Computed values

Within r2SCAN molecular dynamics, a primary knock-on aluminum atom in Al1 As1 (F4̄3m) (PKA coordinated by 4 As, 144-atom supercell, 0 K, recoil direction [-1 -0.72 0.65], 11° from the direction to a bonded neighbor, impact parameter 0.5 Å with the As atom 2.4 Å ahead, single trajectory, PKA energy 22.6 eV) is found to have a distance between the recoiling atom and its original site 405.6 fs into the recoil of 0.72 Å, a distance between the recoiling atom and its original site 611.2 fs into the recoil of 0.62 Å and a distance between the recoiling atom and its original site 913.08 fs into the recoil of 0.81 Å.
Within r2SCAN molecular dynamics, a recoiling Al atom in AlF3 (α-AlF3 structure, bonded to 6 F, 176-atom cell at 0 K, kicked along [0.3 0.7 -1 0.59], 9° from pointing at a bonded neighbour, on a line that passes 0.3 Å from the F atom 1.8 Å ahead, one trajectory after a recoil of 67.5 eV) is found to have a distance between the recoiling atom and its original site 36.02 fs into the recoil of 2.44 Å, a distance between the recoiling atom and its original site 53.93 fs into the recoil of 3.06 Å, a distance between the recoiling atom and its original site 82.53 fs into the recoil of 3.25 Å, a distance between the recoiling atom and its original site 120.96 fs into the recoil of 3.10 Å, a distance between the recoiling atom and its original site 179.78 fs into the recoil of 2.24 Å and a distance between the recoiling atom and its original site 271.32 fs into the recoil of 0.13 Å.
A recoiling In atom in InP (F-43m) (bonded to 4 P, 144-atom cell at 0 K, kicked about 3° off [111], 3° from pointing at a bonded neighbour, on a line that passes 0.1 Å from the P atom 2.5 Å ahead, one trajectory after a recoil of 11.9 eV) was studied in r2SCAN molecular dynamics, where its distance between the recoiling atom and its original site 834.96 fs into the recoil equals 4.21 Å.
Within r2SCAN molecular dynamics, a recoiling Ga atom in GaN (P63mc) (wurtzite structure, bonded to 4 N, 192-atom cell at 0 K, kicked along [0.78 0.11 -0.89 -1], 52° from pointing at a bonded neighbour, on a line that passes 1.1 Å from the Ga atom 4.4 Å ahead, one trajectory after a recoil of 29.7 eV) is found to have a distance between the recoiling atom and its original site 58.24 fs into the recoil of 3.40 Å, a distance between the recoiling atom and its original site 86.42 fs into the recoil of 3.48 Å, a distance between the recoiling atom and its original site 131.15 fs into the recoil of 3.61 Å, a distance between the recoiling atom and its original site 193.09 fs into the recoil of 3.77 Å, a distance between the recoiling atom and its original site 288.91 fs into the recoil of 4.27 Å and a distance between the recoiling atom and its original site 436.28 fs into the recoil of 4.44 Å.
A primary knock-on tungsten atom in Se2 W1 (2H phase, Se coordination 6, 150 atoms, 0 K, r2SCAN+rVV10 a and c, Miller-Bravais recoil direction [0.69 0.31 -1 -0.51], 31° from the nearest bond, impact parameter 1.3 Å relative to the Se atom 2.2 Å ahead, one trajectory, recoil energy 27.1 eV) was studied in r2SCAN molecular dynamics, where its distance between the recoiling atom and its original site 96.69 fs into the recoil equals 2.91 Å, its distance between the recoiling atom and its original site 139.27 fs into the recoil equals 3.64 Å, its distance between the recoiling atom and its original site 209.97 fs into the recoil equals 4.18 Å, its distance between the recoiling atom and its original site 315.87 fs into the recoil equals 3.80 Å, its distance between the recoiling atom and its original site 476.4 fs into the recoil equals 2.97 Å and its distance between the recoiling atom and its original site 707.81 fs into the recoil equals 2.81 Å.